First-principles data

With HSE06-D3(BJ) on r2SCAN+rVV10 geometries, we obtain for a bilayer of MoSSe (S-Mo-Se from the bottom) on WSe2 in AbA AbA stacking (anion positions in capital letters, lowest plane first, strained to remove the lattice mismatch) (remark: not checked against measurements; sensitive to the layer spacing, which this method didn't relax) an energy relative to AbA BcB stacking of 140.50 meV per unit cell.
With r2SCAN+rVV10, we obtain for a bilayer of WSSe (Se-W-S from the bottom) on MoSSe (S-Mo-Se from the bottom) in AbA CaC stacking (anion positions in capital letters, lowest plane first, strained to remove the lattice mismatch) (remark: not checked against measurements) an energy relative to AbA BcB stacking of -0.83 meV per unit cell, an interlayer spacing between the facing atomic planes of 3.321 Å, an electrostatic potential step (vacuum above minus below) of 91.0 mV, an interlayer shear mode of rigid layers of 15.9 cm-1, an interlayer breathing mode of rigid layers of 28.5 cm-1 and an electron transfer from the lower layer to the upper of -1.94 ×10¹² cm⁻².